Computed values

## free-standing (001) slab of antipolar orthorhombic (Pbca) ZrO2 with 6 cation layers, indexed on a 10.1 × 5.3 × 5.1 Å cell, with 2 H2O taken up on each face per 53 Å² cell
r²SCAN+rVV10 results
remark: not checked against measurements
bulk-referenced out-of-plane strain between cation planes 1 and 2 (labeled from the surface, two-face average): -2.4 %
bulk-referenced out-of-plane strain between cation planes 2 and 3 (labeled from the surface, two-face average): -0.1 %
bulk-referenced out-of-plane strain between cation planes 3 and 4 (labeled from the surface, two-face average): -0.3 %

## a free-standing (100) film of 6 cation layers cut from antipolar orthorhombic (Pbca) HfO2, indexed on a 10.0 × 5.2 × 5.0 Å cell, at +1.5% biaxial strain, bare
r²SCAN+rVV10 results
remark: this method missed its lab check; it may have no barrier to the lower form; only metastable
bulk-referenced out-of-plane strain between cation planes 1 and 2 (labeled from the surface, two-face average): -2.5 %
bulk-referenced out-of-plane strain between cation planes 2 and 3 (labeled from the surface, two-face average): 0.2 %
bulk-referenced out-of-plane strain between cation planes 3 and 4 (labeled from the surface, two-face average): -0.2 %